Calculations on AlHBr2 surface species on an Al3Ti(110) slab with aluminum termination with optB88-vdW//rev-vdW-DF2 (remark: the same calculation in rev-vdW-DF2 missed its lab check) yield an adsorbate binding energy (negative = attractive) of -2.07 eV and an energy of formation from Al(s), HBr(g) and H2(g) of -3.94 eV.

Calculations on a free-standing Hf0.5Zr0.5O2 slab (parent phase: tetragonal P42/nmc, orientation: (101), cation layers: 3) (indexed with a = 3.6 Å, b = 3.6 Å, c = 5.2 Å, alternating Hf/Zr layers, coverage of 4 H2O per 45 Å² surface cell on each side) with r2SCAN+rVV10 (remark: not checked against measurements; it may have no barrier to the lower form; sensitive to the arrangement of H; only metastable) yield a separation of cation layers 1 and 2 (layer 1 at the face with the higher vacuum level) of 2.994 Å and a separation of cation layers 2 and 3 (layer 1 at the face with the higher vacuum level) of 2.998 Å.

With r2SCAN+rVV10, we obtain for a gain peak (mostly the O-H stretch of hydrogen-bonded OH bonded to two Al; the lower in wavenumber of 2 such) in the infrared difference spectrum (after less before, reacting groups only, field normal to the surface, 20 cm-1 line width) of the step O-H* + Hf(OMe)4 → O-Hf(OMe)3* + MeOH on OH-terminated α-Al2O3(0001) with 15.3 bridging OH nm⁻² (1.4 nm² per periodic cell) (remark: not checked against measurements; the product may have lower forms) an IR intensity increase ΔI per cell, as one line of the same peak height of 280 km/mol.

Calculations on the reaction RuCp2* + H* → Ru(Cp)* + CpH* on Ru(0001) precovered with 7.5 H per nm² (slab cell with a surface area of 1.59 nm²) with RPBE//rev-vdW-DF2 (remark: the path may rise further; only an estimate, as no saddle converged) yield an activation energy relative to the separately adsorbed reactants of 2.19 eV.